Calculated properties

Crystal & Symmetry & Case & Theory & Result \\
\hline
RuVCl$_6$ & P31m & - & r²SCAN+U+rVV10 & Pugh ratio (K/G) 1.90; longitudinal wave speed c$_L$ 3.06 km/s; S-wave velocity V$_S$ 1.70 km/s; average speed of sound 1.90 km/s; Debye characteristic temperature 198 K; κ$_{ph}$,min 0.44 W/m·K \\
Nb$_5$S$_2$ & C2/c & - & DFT-r2SCAN & volume-normalized absorption cross section of a small nanosphere in water (400–700 nm) 11 μm²/μm³; volume-normalized absorption cross section of a small nanosphere in water (700–1350 nm) 3.9 μm²/μm³ \\
Ti$_2$Pd$_3$Cu & P4mm & - & DFT-r2SCAN & mean imaginary dielectric constant ε₂ due to interband transitions at wavelengths of 800 to 2500 nm 21 \\
SrSn$_2$Sb & P4/mmm & - & r²SCAN+rVV10 & NN Sn–Sn separation 3.34 Å; nearest-neighbour Sr–Sb distance 3.34 Å \\
Sn6SbTe3Se2 & C2/m & - & r²SCAN+rVV10 & electronic DOS at the Fermi energy 0.34 per eV per atom \\
Er2Au2Sn & P42/mnm & 119Sn Mössbauer spectrum & DFT-r2SCAN & isomer shift (IS) at the Sn site relative to CaSnO$_3$ or SnO$_2$ 1.94 mm/s; Sn quadrupole splitting -0.32 mm/s; EFG V$_{zz}$ (Sn) 3.87 ×10²¹ V/m²; asymmetry parameter of the electric field gradient at Sn 0.00 \\
Y$_4$Ni$_2$SnGe$_4$ & C2/m & - & DFT-r2SCAN & C46 8.8 GPa \\
Ni5Ir3 & Cmmm & - & DFT-r2SCAN & mean Bader charge on nickel atoms 0.22 e; mean Bader charge on iridium atoms -0.37 e \\
Na2NpTi2S6 & C2/m & - & DFT-r2SCAN & average Bader volume of Na 9.4 Å^3; average Bader volume of Np 18.9 Å^3; average Bader volume of Ti 9.7 Å^3; average Bader volume of S 30.0 Å^3 \\
LaYbSn & I4/mmm & - & DFT-r2SCAN & real permittivity ε′ at 633 nm 0.66; imaginary part of the relative permittivity at 633 nm 18 \\
GaPaCl$_5$ & C2/c & - & r²SCAN+rVV10 & n(Cl 3p) per atom summed over filled states 5.3; centre of gravity of the occupied Cl 3p states with respect to the top of the valence band -4.05 eV \\
C$_{12}$H$_{11}$N$_3$O$_3$ & P$\bar{1}$ & - & r²SCAN+rVV10 & n(N 2p) per atom summed over filled states 2.9; centre of gravity of the occupied N 2p states with respect to the top of the valence band -5.26 eV \\
NbRhPt$_4$ & C2/m & - & DFT-r2SCAN & unscreened free-carrier plasma energy ħω_p 4.54 eV; smallest principal Drude plasma energy ħω_p 4.43 eV; plasmonic quality factor −ε$_1$/ε$_2$ at 633 nm 0.03; solar absorptivity of the opaque material 33 %; visible light transmittance of a 10 nm film 12 %; energy width ΔE of the hyperbolic window 0.00 eV \\
BaVO$_3$ & P1 & - & r²SCAN+U & compression modulus 121 GPa \\
Fr$_2$TlF$_5$ & P4/mmm & - & DFT-r2SCAN & DOS effective mass m$_d$* of the conduction band 0.81 m0; N$_C$ (300 K) 1.8e+19 per cm³; energy of the next conduction band above the lowest one 3.16 eV; effective mass (holes) 12 m0; effective hole mass for density of states calculations 14 m0; valence band effective density of states N$_v$ at 300 K 1.3e+21 per cm³ \\
YMgSi$_3$ & Cmcm & - & DFT-r2SCAN & real permittivity ε′ at 633 nm -8.2; imaginary part of the relative permittivity at 633 nm 20 \\